Li on the Al site in wurtzite aluminum nitride (#186) (charge -1, spin 1/2, about C3v symmetry, nucleus: Al with 4 N at 1.82 to 1.92 Å, 3.77 Å from the atom with the most spin, mean of 6 alike) was studied in HSE06 (remark: the isotropic part lacks core polarization), where its isotropic ²⁷Al hyperfine coupling a equals -1.39 MHz and its axial ²⁷Al hyperfine coupling b (A∥ = a + 2b) equals 0.33 MHz.